Calculated properties

Formula & Space group & Functional & Remark & Result \\
\hline
WRuNi2 & P4/mmm & HSEsol & - & elastic tensor component C$_{33}$ 440.8 GPa; elastic tensor component C$_{44}$ 183.7 GPa; Poisson's ratio (Voigt–Reuss–Hill average) 0.299; polycrystalline longitudinal elastic wave velocity v$_l$ 6.079 km s⁻¹; aggregate shear-wave velocity V$_S$ 3.257 km s⁻¹; θ$_D$ from elastic constants 472.1 K \\
Sc$_3$Ga$_4$Ge$_2$ & P-62m & DFT-PBEsol & - & elastic tensor component C$_{33}$ 143.0 GPa; elastic tensor component C$_{44}$ 46.74 GPa; Poisson's ratio (Voigt–Reuss–Hill average) 0.290; polycrystalline longitudinal elastic wave velocity v$_l$ 4.955 km s⁻¹; aggregate shear-wave velocity V$_S$ 2.694 km s⁻¹; θ$_D$ from elastic constants 345.0 K \\
Ti$_2$PdSi$_2$ & P4/mbm & DFT-PBEsol & - & elastic tensor component C$_{33}$ 230.0 GPa; elastic tensor component C$_{44}$ 129.4 GPa; Poisson's ratio (Voigt–Reuss–Hill average) 0.246; polycrystalline longitudinal elastic wave velocity v$_l$ 7.207 km s⁻¹; aggregate shear-wave velocity V$_S$ 4.182 km s⁻¹; θ$_D$ from elastic constants 566.9 K \\
Ti3Mo2Pt & P4/mmm & DFT-PBEsol & - & elastic tensor component C$_{33}$ 307.9 GPa; elastic tensor component C$_{44}$ 32.91 GPa; Poisson's ratio (Voigt–Reuss–Hill average) 0.397; polycrystalline longitudinal elastic wave velocity v$_l$ 5.142 km s⁻¹; aggregate shear-wave velocity V$_S$ 2.121 km s⁻¹; θ$_D$ from elastic constants 288.0 K \\
CaCo$_2$Si$_2$N & I4/mmm & DFT-PBEsol & - & elastic tensor component C$_{33}$ 333.5 GPa; elastic tensor component C$_{44}$ 62.07 GPa; Poisson's ratio (Voigt–Reuss–Hill average) 0.335; polycrystalline longitudinal elastic wave velocity v$_l$ 7.029 km s⁻¹; aggregate shear-wave velocity V$_S$ 3.505 km s⁻¹; θ$_D$ from elastic constants 493.2 K \\
Sc3CoIn & P63/mmc & DFT-PBEsol & - & elastic tensor component C$_{33}$ 140.3 GPa; elastic tensor component C$_{44}$ 40.27 GPa; Poisson's ratio (Voigt–Reuss–Hill average) 0.279; polycrystalline longitudinal elastic wave velocity v$_l$ 4.891 km s⁻¹; aggregate shear-wave velocity V$_S$ 2.708 km s⁻¹; θ$_D$ from elastic constants 329.1 K \\
Cu8Si & I4/mmm & DFT-PBEsol & - & elastic tensor component C$_{33}$ 209.4 GPa; elastic tensor component C$_{44}$ 85.34 GPa; Poisson's ratio (Voigt–Reuss–Hill average) 0.358; polycrystalline longitudinal elastic wave velocity v$_l$ 5.260 km s⁻¹; aggregate shear-wave velocity V$_S$ 2.473 km s⁻¹; θ$_D$ from elastic constants 368.2 K \\
MgNb2C & Cm & DFT-PBEsol & doubtful: it relaxed to a cell whose proportions differ from the given one's by over 8% & elastic tensor component C$_{33}$ 206.7 GPa; elastic tensor component C$_{44}$ 67.73 GPa; Poisson's ratio (Voigt–Reuss–Hill average) 0.262; polycrystalline longitudinal elastic wave velocity v$_l$ 6.230 km s⁻¹; aggregate shear-wave velocity V$_S$ 3.538 km s⁻¹; θ$_D$ from elastic constants 467.4 K \\
MgZr4Cu & P4/mmm & DFT-PBEsol & - & elastic tensor component C$_{33}$ 110.9 GPa; elastic tensor component C$_{44}$ 56.22 GPa; Poisson's ratio (Voigt–Reuss–Hill average) 0.304; polycrystalline longitudinal elastic wave velocity v$_l$ 4.666 km s⁻¹; aggregate shear-wave velocity V$_S$ 2.473 km s⁻¹; θ$_D$ from elastic constants 300.6 K \\
RuNi$_4$Al$_5$ & P4/m & DFT-PBEsol & - & elastic tensor component C$_{33}$ 258.2 GPa; elastic tensor component C$_{44}$ 126.8 GPa; Poisson's ratio (Voigt–Reuss–Hill average) 0.295; polycrystalline longitudinal elastic wave velocity v$_l$ 6.751 km s⁻¹; aggregate shear-wave velocity V$_S$ 3.638 km s⁻¹; θ$_D$ from elastic constants 527.2 K \\
Pt$_3$Al$_2$ & P6$_3$/mmc & DFT-PBEsol & - & elastic tensor component C$_{33}$ 281.1 GPa; elastic tensor component C$_{44}$ 53.85 GPa; Poisson's ratio (Voigt–Reuss–Hill average) 0.293; polycrystalline longitudinal elastic wave velocity v$_l$ 4.748 km s⁻¹; aggregate shear-wave velocity V$_S$ 2.568 km s⁻¹; θ$_D$ from elastic constants 336.7 K \\
Hf$_3$W$_3$C$_4$Si$_2$ & P3m1 & DFT-PBEsol & - & elastic tensor component C$_{33}$ 354.2 GPa; elastic tensor component C$_{44}$ 188.9 GPa; Poisson's ratio (Voigt–Reuss–Hill average) 0.292 \\
Zr$_2$S & P-3m1 & DFT-PBEsol & - & elastic tensor component C$_{33}$ 227.7 GPa; elastic tensor component C$_{44}$ 60.00 GPa; Poisson's ratio (Voigt–Reuss–Hill average) 0.335; polycrystalline longitudinal elastic wave velocity v$_l$ 5.624 km s⁻¹; aggregate shear-wave velocity V$_S$ 2.799 km s⁻¹; θ$_D$ from elastic constants 346.3 K \\
TiNi2Si3 & I4/mmm & DFT-PBEsol & - & elastic tensor component C$_{33}$ 332.4 GPa; elastic tensor component C$_{44}$ 89.33 GPa; Poisson's ratio (Voigt–Reuss–Hill average) 0.284; polycrystalline longitudinal elastic wave velocity v$_l$ 7.369 km s⁻¹; aggregate shear-wave velocity V$_S$ 4.049 km s⁻¹; θ$_D$ from elastic constants 568.9 K \\
La$_2$Sc$_2$Ge$_2$N & I4/mmm & DFT-PBEsol & - & elastic tensor component C$_{33}$ 154.0 GPa; elastic tensor component C$_{44}$ 34.27 GPa; Poisson's ratio (Voigt–Reuss–Hill average) 0.244; polycrystalline longitudinal elastic wave velocity v$_l$ 5.146 km s⁻¹; aggregate shear-wave velocity V$_S$ 2.994 km s⁻¹; θ$_D$ from elastic constants 356.1 K \\
Hf$_5$Zn$_3$ & P4/mmm & DFT-PBEsol & - & elastic tensor component C$_{33}$ 142.2 GPa; elastic tensor component C$_{44}$ 96.44 GPa; Poisson's ratio (Voigt–Reuss–Hill average) 0.307; polycrystalline longitudinal elastic wave velocity v$_l$ 3.977 km s⁻¹; aggregate shear-wave velocity V$_S$ 2.097 km s⁻¹; θ$_D$ from elastic constants 263.4 K \\